Y$_6$WO$_{12}$ (R$\bar{3}$, No. 148)
functional: r²SCAN with the gap of HSE06, with independent particles
k (film, λ = 193 nm): 0.51
index of refraction of the film at 193 nm: 2.01

Mg$_3$Ge$_9$B$_{36}$C (R3m, No. 160)
functional: r²SCAN
volume: 10.2 Å³ per atom

Ru$_2$HfGe (Fm$\bar{3}$m, No. 225)
functional: r²SCAN
total magnetic moment per atom: 0.00 μ_B/atom

Pd2SbPo (P-6m2)
functional: r²SCAN+rVV10
bulk elastic modulus: 110 GPa

epsilon-Fe$_3$Ge
functional: phonons alone in PBEsol, with the spins held in order, at 300 K
mean free path of conduction electrons at 300 K limited by lattice vibrations alone: 8.9 nm
phonon-limited electrical resistivity at 300 K: 19.36 micro-ohm cm

Li$_5$NiMn$_2$O$_8$ (C2/m, No. 12)
functional: r²SCAN+U
ρ: 4.17 g/cm³
energy above the convex hull of competing phases: 34 meV atom⁻¹

MoSi2-type Ti$_2$Zn
functional: r²SCAN, harmonic
lowest zone-centre optical mode frequency calculated with r2SCAN (negative if imaginary): 195 cm-1
frequency of the top phonon branch at Γ at the r2SCAN level, ignoring LO-TO splitting: 288 cm-1
lowest phonon frequency at cell-doubling wave vectors from r2SCAN (negative values denote imaginary modes): 40 cm-1
wavenumber of the largest imaginary mode at the r²SCAN level (written as negative, 0 if absent): 0 cm-1
max. phonon freq. (r2SCAN): 292 cm-1
average phonon frequency ⟨ω⟩ calculated with r2SCAN: 187 cm-1

CuHg$_2$BSe$_4$ (I$\bar{4}$, No. 82)
functional: r²SCAN
formation energy per atom: -0.21 eV atom⁻¹

Ag2BeSnSe4 (I-42m)
functional: r²SCAN+rVV10
ρ: 5.68 g/cm³
energy above the convex hull of competing phases: 54 meV atom⁻¹
cohesive energy per atom: 3.46 eV atom⁻¹

Er$_3$TlS (111) surface (Pnma, No. 62)
functional: r²SCAN
γ$_{surf}$: 1.09 J/m^2

Y$_2$CrO$_6$ (I$\bar{4}$2m, No. 121)
functional: r²SCAN
ρ: 4.45 g/cm³
energy above the convex hull of competing phases: 8 meV atom⁻¹
cohesive energy per atom: 6.20 eV atom⁻¹

MgZn$_4$O$_5$ (Cm, No. 8), temperature: 300
functional: HSE06
highest principal lattice thermal conductivity at 300 K from the Peierls–Boltzmann equation with the HSE06 hybrid functional: 32.66 W m-1 K-1
directionally averaged lattice thermal conductivity κ$_L$ of the isotopically pure crystal at 300 K from the HSE06 phonon BTE: 29.84 W m-1 K-1
fraction of the scattering of heat-carrying phonons arising from four-phonon (4ph) processes in an HSE06 Boltzmann transport calculation at 300 K: 7.6 %
Λ$_{50}$ at 300 K (phonon BTE, HSE06): 189.2 nm
a-axis lattice thermal conductivity at 300 K (BTE, HSE06): 24.84 W m-1 K-1
lattice contribution to the thermal conductivity along b at 300 K (Boltzmann transport, HSE06 hybrid functional): 32.66 W m-1 K-1

Sc$_2$InS (R$\bar{3}$m, No. 166)
functional: r²SCAN
current spin polarization P (majority minus minority): 0.00 %
lowest intraband plasma frequency over all polarization directions: 3.02 eV
ħω_p (largest principal component): 3.99 eV
resistivity–MFP product: 17.7 10⁻¹⁶ Ω m²
resistivity–mean free path product along the most favorable axis: 15.8 10⁻¹⁶ Ω m²
resistivity times electron mean free path along the axis where the product is largest: 23.5 10⁻¹⁶ Ω m²

SiSe (Cmc21)
functional: r²SCAN with independent particles and HSE06's gap, at long wavelengths
zero-frequency birefringence at the independent-particle level: 0.180
long-wavelength refractive index (IPA): 2.78

wurtz-kesterite CZSiS
functional: r²SCAN+rVV10
total magnetic moment per atom: 0.00 μ_B/atom

Ba$_2$LuBiO$_6$ (01$\bar{1}$2) surface (R$\bar{3}$, No. 148)
functional: r²SCAN
γ$_{surf}$: 1.08 J/m^2

CuAu-ordered copper indium disulfide, temperature: 300, mass of: S, mass: 55.0
functional: Boltzmann equation in r²SCAN, with S's mass set to 55
share of κ$_{lat}$ due to interband phonon tunnelling at 300 K (r2SCAN, Boltzmann equation, mass substitution on one element): 0.96 %
relative weight of four-phonon processes in the scattering of heat-conducting phonons at 300 K after changing the mass of one atomic species (r2SCAN Boltzmann transport): 21.7 %
mean free path above which phonons carry half of the heat at 300 K (Boltzmann transport equation, r²SCAN, altered mass for one element): 202.6 nm
a-axis lattice thermal conductivity κ$_{lat}$ at 300 K with mass substitution on one element (r2SCAN, phonon BTE): 9.84 W m-1 K-1
κ$_l$,b (300 K, BTE, r2SCAN, mass substitution on one element): 9.84 W m-1 K-1
c-axis lattice thermal conductivity at 300 K from the Boltzmann transport equation in r2SCAN with the atomic mass of one element altered: 8.57 W m-1 K-1

AgZn2GaTe4 (I-42m)
functional: phonons at Γ and the response to a field (r²SCAN+rVV10)
static dielectric constant used in AMSET: 11.1
effective phonon energy for polar optical scattering: 24 meV

post-perovskite CaPtO$_3$
functional: HSE06
a-axis lattice thermal conductivity at 300 K (BTE, HSE06): 47.44 W m-1 K-1
lattice contribution to the thermal conductivity along b at 300 K (Boltzmann transport, HSE06 hybrid functional): 11.50 W m-1 K-1
phonon thermal conductivity along c at 300 K from Boltzmann transport calculations with the HSE06 hybrid functional: 22.58 W m-1 K-1
Λ$_{50}$ at 300 K (phonon BTE, HSE06): 47.7 nm
directionally averaged lattice thermal conductivity κ$_L$ of the isotopically pure crystal at 300 K from the HSE06 phonon BTE: 27.58 W m-1 K-1
fraction of the scattering of heat-carrying phonons arising from four-phonon (4ph) processes in an HSE06 Boltzmann transport calculation at 300 K: 4.9 %

MnRh$_4$In$_3$ (Im$\bar{3}$m, No. 229)
functional: r²SCAN
largest atomic magnetic moment: 4.16 Bohr magnetons
magnetization: 0.00 T
absolute DOS spin polarization at E$_F$: 0.00 %
energy change from FM to the most stable non-FM ordering: -10 meV per magnetic atom

Y6IrO12 (R-3)
functional: r²SCAN
remark: without scattering by spins
κ$_{lat}$ along the a axis at 300 K from the phonon Boltzmann equation in r2SCAN: 5.01 W m-1 K-1
r2SCAN lattice thermal conductivity κ$_L$ in the b direction at 300 K from the phonon Boltzmann equation: 5.01 W m-1 K-1
c-axis lattice thermal conductivity at 300 K from the Boltzmann transport equation with r2SCAN: 6.25 W m-1 K-1
average LTC at 300 K excluding isotope scattering, from r2SCAN Boltzmann transport calculations: 5.43 W m-1 K-1
κ$_L$ along the highest-κ direction at 300 K (r2SCAN, BTE): 6.25 W m-1 K-1

BaIrO$_4$ (P$\bar{1}$, No. 2)
functional: r²SCAN
phonon mean-free-path at a normalised accumulated thermal conductivity of 0.5 at 300 K (Peierls–Boltzmann equation, r²SCAN): 7.2 nm
4ph scattering rate Γ$_{4ph}$ normalised by the total rate for heat-carrying modes at 300 K (BTE with r2SCAN force constants): 16.5 %

chalcopyrite silver gallium ditelluride
functional: AMSET without the carriers' screening of phonons (r²SCAN's bands fitted to HSE06's, with spin-orbit coupling)
n-type Seebeck coefficient S (10¹⁹ cm⁻³, 600 K, AMSET): -126 μV/K
1/τ$_{POP}$ (electrons, pure crystal, 600 K): 24.6 per ps
relative contribution of polar optical phonons to electron scattering in the pure crystal at 600 K: 90 %

TlTaTeO$_6$ (P312, No. 149)
functional: r²SCAN
κ$_{lat}$ along the a axis at 300 K from the phonon Boltzmann equation in r2SCAN: 2.99 W m-1 K-1
r2SCAN lattice thermal conductivity κ$_L$ in the b direction at 300 K from the phonon Boltzmann equation: 2.99 W m-1 K-1
c-axis lattice thermal conductivity at 300 K from the Boltzmann transport equation with r2SCAN: 0.46 W m-1 K-1
phonon mean-free-path at a normalised accumulated thermal conductivity of 0.5 at 300 K (Peierls–Boltzmann equation, r²SCAN): 8.4 nm
average LTC at 300 K excluding isotope scattering, from r2SCAN Boltzmann transport calculations: 2.15 W m-1 K-1
4ph scattering rate Γ$_{4ph}$ normalised by the total rate for heat-carrying modes at 300 K (BTE with r2SCAN force constants): 14.5 %

Rh$_3$Cu (I4/mmm, No. 139)
functional: r²SCAN
ρ: 11.67 g/cm³
energy above the convex hull of competing phases: 30 meV atom⁻¹
cohesive energy per atom: 5.02 eV atom⁻¹
total DOS at the Fermi energy: 1.13 per eV per atom

GdAgTe$_2$ (102) surface (P$\bar{4}$2$_1$m, No. 113)
functional: r²SCAN
γ$_{surf}$: 0.43 J/m^2

stannite Cu2ZnSiTe4 (I-42m)
functional: r²SCAN+rVV10
Δω = ω(compressed) − ω$_0$ of the highest Raman-active mode at 1% linear compression: 12.1 cm-1

BaRu$_2$Ge$_2$ (101) surface (Fddd, No. 70)
functional: r²SCAN
electron work function: 3.74 eV

Pd$_4$Au (I4/m, No. 87), start: r²SCAN
functional: G0W0@r²SCAN
G0W0 electron lifetime at 2 eV: 6.9 fs
electron IMFP at 2 eV (G0W0): 9.0 nm
G0W0 hole lifetime at 2 eV: 1.6 fs
hot-hole inelastic mean free path λ$_h$ at 2 eV from one-shot GW: 0.5 nm
electron IMFP at 5 eV (G0W0): 2.97 nm

LaHf3N4 (R-3m)
functional: r²SCAN
direction-averaged CLTE at 300 K (full QHA with r2SCAN): 7.1 ppm/K
degree of cancellation of the positive thermal expansivity contribution by negative-γ phonon modes at T = 300 K (r2SCAN meta-GGA): 0.00 %

ScHfN$_2$ (R$\bar{3}$m, No. 166)
functional: r²SCAN
modulus of rigidity: 186 GPa
tensile modulus: 444 GPa

Li$_2$VF$_6$ (P4$_2$/mnm, No. 136), temperature: 300, mass of: Li, mass: 100.0
functional: Boltzmann equation in r²SCAN+U, with Li's mass set to 100
average phonon linewidth-to-frequency ratio at 300 K from the r2SCAN+U Boltzmann transport equation with the mass of one element modified: 6.67 %
off-diagonal fraction of the phonon thermal conductivity at 300 K in an r2SCAN+U BTE calculation with the mass of one atomic species changed: 21.01 %
four-phonon scattering fraction for heat-carrying phonons at 300 K (BTE, r2SCAN+U, one element's mass changed): 19.2 %
phonon MFP at 50% κ$_L$ accumulation at 300 K from the r2SCAN+U BTE with the atomic mass of one element modified: 7.0 nm